Simulation summary

Si vacancy with added 3 H near the interface of nitrided SiO2 on 4H-SiC(11-20), 2.2 Å into the 4H-SiC from interface 1; DFT-r2SCAN (remark: one site in one model; the defect moves or rebonds away from this site; includes a wider rearrangement of the stack; not checked against measurements); binding energy (positive if bound) relative to 3 separate atoms of interstitial H 6.8 Å into the 4H-SiC (Fermi level at mid-gap of 4H-SiC) 12.08 eV